Task: estimate the HISS result for the VInCsCl₆(112̄0) surface (P312, no. 149) (thickness t = 6.5 Å) (remark: not the ground state).
Answer: calculated bandgap energy 3.42 eV

Q: What does MACE-MPA-0 (machine-learned potential) give for NiCo₄Ru₅ (P4/m, no. 83)?
A: The Voigt–Reuss–Hill shear modulus is 140.5 GPa, the Young's modulus (Voigt–Reuss–Hill average) is 357.6 GPa, the c11 is 425.8 GPa, the c12 is 167.5 GPa, the c13 is 195.9 GPa and the c33 is 388.1 GPa.

Task: estimate the HSE result for Sr_Cd in zinc blende CdSe (1/16 substitution).
Answer: calculated widest gap in the density of states around E_F 1.590 eV and calculated energy gap between occupied and unoccupied states 1.590 eV
Measurements on undoped CdSe (sphalerite, F-43m) find a band gap of 1.7 eV (300 K, direct).

Q: What does r²SCAN+D4 give for neutral V_Cl (2-fold site) in Cd₃AsCl₂Br (Pm, no. 6) (28-atom supercell, referenced to the pure elements) (remark: doubtful: it includes the strain energy of another functional's geometry)?
A: The formation energy is 3.27 eV.

Q: What does EAM (force field) give for the NiPt₄Co₂Fe₃(110) surface (Pmm2, no. 25) (thickness t = 6.4 Å)?
A: The surface energy γ is 2.31 J m⁻².

Q: What does HSE give for ZnCuAgGeTe₄ (I4̄, no. 82)?
A: The E_f is -0.28 eV per atom.

Task: estimate the HSE result for FrCsMn2Br6 (P-6m2) (remark: not the ground state).
Answer: calculated bandgap energy 3.56 eV

Task: estimate the LDA result for P_S (next to 3 Bi) in Ge₂Bi₂S₂Te₃ (R3m, no. 160) (1/8 substitution) (remark: doubtful).
Answer: net spin magnetic moment per cell 0.105 μB and maximum atom-resolved spin moment 0.020 μB